| crystal | space group | functional | result |
|---|---|---|---|
| Ac2TeSe | P63/mmc, No. 194 | r2SCAN+rVV10 | modulus of elasticity in shear 28 GPa; E-modulus 74 GPa |
| Li8MgNi(001) slab | P4mm, No. 99 | RPBE | ΔE_ads(N2) at the RPBE level -0.11 eV |
| NiAlSi | F-43m, No. 216 | DFT-r2SCAN | density 4.59 g/cc; formation energy with respect to competing phases -9 meV per atom; cohesive energy E_c 4.83 eV per atom; D(E_F) 0.33 per eV per atom |
| Ba2InBi2F | P42/mcm, No. 132 | DFT-HSE06 | calculated bandgap energy 1.30 eV |